nickel telluride (NiTe) (#160), sheet, N = 2 layers; DFT-LDA; work function Φ 4.79 eV
lanthanum rhodium nickel silicide (LaRhNiSi2) (#129), (100) surface plane, 8.2 Å thick film; HSE06 hybrid DFT; work function Φ 3.97 eV
Mg2YCu2Ge2 (R-3m), (11-20) surface, 8.4 Å film; DFT-LDA; work function Φ 4.13 eV
MgLaZn2In intermetallic (#119), (100) surface plane, 6.6 Å thick film; r²SCAN+D4+SOC; work function Φ 3.67 eV
RhNi3, (100) film, about 8 Å thick ({0001} on the underlying hexagonal axes), with Fe for the outermost Ni; r2SCAN meta-GGA; work function Φ 5.15 eV
rhodium silver silicide (Rh2AgSi) (#123), (110) surface plane, 8.1 Å thick film; DFT (PBEsol); work function Φ 4.93 eV
LuAu3 (Pmmn), (100) surface, 4.9 Å film; WC; work function Φ 4.22 eV
RuIrNi2Al4 intermetallic (#166), (11-20) surface plane, 6.2 Å thick film; HSE06 hybrid DFT; work function Φ 4.87 eV
VIr8 intermetallic (#139), (110) surface plane, 11.4 Å thick film; HSEsol; work function Φ 5.44 eV
Fe8Pt intermetallic (#139), (100) surface plane, 8.6 Å thick film; r2SCAN meta-GGA; work function Φ 3.85 eV
zirconium titanium tungsten nitride (ZrTi2WN2) (#38), (010) surface plane, 10.4 Å thick film; DFT (PBEsol); work function Φ 3.57 eV
Mg4AgCu intermetallic (#97), (100) surface plane, 16.2 Å thick film; DFT (PBEsol); work function Φ 3.53 eV
Mg2HfZn3 intermetallic (#123), (101) surface plane, 12.0 Å thick film; mBEEF; work function Φ 4.11 eV
niobium tin sulfide (NbSn2S6), sheet; vdW-DF3-opt1; work function Φ 5.82 eV
cobalt platinum selenide (CoPt3Se8) (#166), sheet, layer count 1; SG4; work function Φ 5.33 eV
Nb (Fd-3m), (111) surface, 11.0 Å film; HSE06 hybrid DFT; work function Φ 4.17 eV; vs observed: Nb (bcc, Im-3m): work function = 4.36 eV (single crystal, (111) face)
Pd5AgZn4 intermetallic (#123), (101) surface plane, 11.4 Å thick film; r2SCAN meta-GGA (remark: doubtful); work function Φ 4.15 eV
titanium lead oxide (Ti6Pb2O) (#164), (10-10) surface plane, 15.4 Å thick film; DFT-LDA; work function Φ 4.25 eV
Y3GeTe2(010) surface (#12), 6.3 Å thick film; r2SCAN meta-GGA; work function Φ 3.35 eV
Mg2Pd2Ga3 intermetallic, (001) film, ≈12-Å-thick layer, indices in the ordered crystal's lattice basis; SCAN+rVV10; work function Φ 4.20 eV
Y2Ni3Cu intermetallic (#194), (10-10) surface plane, 8.8 Å thick film; DFT-LDA; work function Φ 3.26 eV
zirconium telluride (ZrTe), neutral Zr(Te) center in a sheet, calculated in a cell of 36 atoms; DFT (PBEsol) (remark: doubtful); work function Φ 3.83 eV
tungsten molybdenum chromium carbide (WMoCrC3) (#156), (11-20) surface plane, 4.3 Å thick film; DFT (PBEsol); work function Φ 4.43 eV
Au2Cu8Si, (100) film, about 13 Å thick (on the ordered crystal's own axes); DFT (PBEsol); work function Φ 4.75 eV
hafnium molybdenum germanide (Hf4MoGe3) (#140), (101) surface plane, 11.7 Å thick film; DFT (PBEsol); work function Φ 3.86 eV
NbMoS2Se2, sheet; DFT (PBEsol) (remark: doubtful); work function Φ 5.54 eV
TaMoSi (P-62m), (10-10) surface, 6.0 Å film; r²SCAN+SOC; work function Φ 4.58 eV
yttrium copper aluminum germanide (Y3CuAl3Ge2) (#189), (10-10) surface plane, 6.0 Å thick film; DFT (PBEsol); work function Φ 3.20 eV
NbMo intermetallic (#129), (100) surface plane, 9.0 Å thick film; r²SCAN+SOC; work function Φ 4.43 eV
Sc4InAl, (11-20) film, about 7 Å thick, with Ge for the outermost Al; HSE06 hybrid DFT; work function Φ 3.78 eV
hexagonal ZnIn2S4 (#186), sheet, layer count 1; r2SCAN meta-GGA (remark: doubtful); work function Φ 6.58 eV
MnPt3Cu intermetallic (#63), (001) surface plane, 5.8 Å thick film; r²SCAN+rVV10 (remark: not the ground state); work function Φ 5.10 eV